| Formula | Space group | Case | Theory | Remark | Result |
|---|---|---|---|---|---|
| trigonal GdSnSbO6 | P312 | - | r2SCAN meta-GGA | - | average volume per atom 13 Å3/atom |
| cubic sodium lanthanum osmium hydride (NaLaOsH6) | F-43m | - | evGW0 from r²SCAN | - | minimum vertical QP gap in eigenvalue-only self-consistent GW with fixed W (evGW0) 4.78 eV |
| orthorhombic Ag2SnTeS2 | Pna21 | without spin polarization | r²SCAN+rVV10 | - | ΔHf -0.2 eV per atom |
| rhombohedral ordered Zr0.5Ti0.5C | R-3m | N at infinite dilution | r2SCAN meta-GGA | - | ΔH_sol(N on C site) -3.31 eV; ΔH_sol(N on C site) at saturation -0.06 eV; change in supercell volume on replacing one carbon atom with nitrogen -1.6 Å³ |
| monoclinic CoMoSeO6 | P21 | - | r²SCAN+U+rVV10 | - | exfoliation energy per unit area 31.6 meV Å⁻²; E_exf (no vdW term) 12.4 meV Å⁻² |
| tetragonal Mn-Fe-Sn compound MnFeSn4 | I422 | - | r2SCAN meta-GGA | with spin-orbit coupling | formation energy ΔEcp relative to the most competing phases 92 meV/atom |
| orthorhombic scandium hafnium germanide (Sc2Hf3Ge4) | Pnma | - | r²SCAN+rVV10 | - | ρ 8.87 g cm⁻³; formation energy ΔEcp relative to the most competing phases 8 meV/atom; crystal binding energy relative to isolated atoms 5.82 eV per atom; N(EF) 0.61 per eV per atom |
| monoclinic Co-Rh compound Co4Rh | P21/m | - | r2SCAN meta-GGA | - | ΔHf 0.0 eV per atom |
| triclinic copper titanium tin oxide (Cu8Ti15SnO40) | P1 | - | HSE06 hybrid DFT | - | ρ 4.84 g cm⁻³; formation energy ΔEcp relative to the most competing phases 62 meV/atom |
| orthorhombic HgCd4Se4S | Imm2 | - | r2SCAN meta-GGA | - | high-frequency dielectric constant ε∞ (r2SCAN) 7.18 |
| orthorhombic thorium zirconium nitride (ThZr3N) | Pmn21 | - | r2SCAN meta-GGA | - | average volume per atom 22 Å3/atom |
| monoclinic hafnium silver silicide (Hf15AgSi16) | Cm | - | r2SCAN meta-GGA | - | magnetic moment 0.0 μB/atom |
| cubic ordered InAs0.25P0.75 (310) | P-43m | - | r2SCAN meta-GGA | - | specific surface energy 0.8 J/m² |
| tetragonal Ni6Cd2CN | P4/mmm | - | r2SCAN meta-GGA | - | ΔHf 0.0 eV per atom |
| K2WO4 | Pnma | - | r²SCAN+rVV10 | - | magnetic moment 0.0 μB/atom |
| rh-indium oxide (0001) | - | - | r2SCAN meta-GGA | - | specific surface energy 1.4 J/m² |